Calculated properties

Crystal & Symmetry & System & Functional & Result \\
\hline
GeSe & - & two-dimensional (2D) nanosheet & HSEsol & computed band gap 1.2 eV \\
AlGa3In2N6 & Pm & (001) biaxial strain, ε = -1.5% & DFT-PBE & lattice constant a 5.647 Å; lattice constant b 3.261 Å; lattice constant c 8.250 Å; density 6.009 g/cm³; mean distance to the nearest neighbour 1.968 Å; shortest distance from In to its first shell of neighbours 2.093 Å \\
GeS4Sb2 & R3m & uniaxial strain ∥ [11-20]: +1.5% & rev-vdW-DF2 & energy relative to the unstrained cell 1.001 meV/atom; uniaxial stress, positive in tension 0.968 GPa \\
SnCdTe2 & P4/mmm & - & DFT (r2SCAN) & volume 30 Å³ per atom \\